DD-RSH-CAM gives a Li substitutional on Mo in 2H-molybdenum ditelluride a distance from the Li atom to its nearest neighbour, Te (charge 0) of 2.69 Å, a displacement of the Li atom from the lattice site (charge 0) of 0.57 Å, a distance from the Li atom to its nearest neighbour, Te (charge -1) of 2.67 Å, a displacement of the Li atom from the lattice site (charge -1) of 0.54 Å, a distance from the Li atom to its nearest neighbour, Te (charge -2) of 2.70 Å and a displacement of the Li atom from the lattice site (charge -2) of 0.31 Å.